compound, space group, method, remark, mean electron mass [m_e]
LiSrAs, P-6m2, PBEsol+D3, -, 0.79
ordered In0.8Al0.2N, #119, HSE06 hybrid DFT, -, 0.11
LaY2Cu3O6, #12, SOGGA, doubtful, 0.73
Pb3S2I2, C2/m, r²SCAN+SOC, -, 0.28
Fr2Na2TeSe, #74, TASK, -, 0.28
Ag2HgCl2Br2, #5, mTASK, -, 0.60
ZrHf2S2Se4, #156, rVV10, -, 0.61
ZrSn2Se6, #164, rVV10, doubtful: the gap is so narrow that the bands may be inverted, 0.43
MoIn2SbO8, #65, r2SCAN meta-GGA, not the ground state, 0.70
SrScTe3, #12, MVS, doubtful, 0.81
Ca2MoSeO8, #82, DFT (PBEsol), doubtful, 5.54
SrSiN2, #122, MS0, -, 1.07